Computed values

GGA-PBEsol predicts that NaLiPbGeBr3Cl3 [R3] (periodic 1/1 multilayer) has a mean atomic volume of 27.0 Å³/atom.